Crystal & Case & Theory & Remark & Result \\
\hline
amorphous indium gallium zinc oxide with an atomic ratio of In:Ga:Zn = 5:1:3 & metal with a share of the trapped electrons at interstitial H (charge -1; with two electrons trapped on metals) & r2SCAN ΔSCF & not checked against measurements; a learned potential made the glass; most sites may ionize in a larger cell; most sites include a lasting rearrangement of the glass; most sites are probably less stable than at charge +1 & scatter (1σ) of the core-level Zn 2p binding-energy shift (over 7 sites where that is Zn) 0.10 eV \\
amorphous In-Zn-O with In:Zn = 5:1 & metal atom (of those within 4 Å) whose 1s level changes most at an O vacancy (charge +2) & r2SCAN ΔSCF & not checked against measurements; a learned potential made the glass; some sites include a lasting rearrangement of the glass & scatter (1σ) of the core-level Zn 2p binding-energy shift (over 6 sites where that is Zn) 0.19 eV \\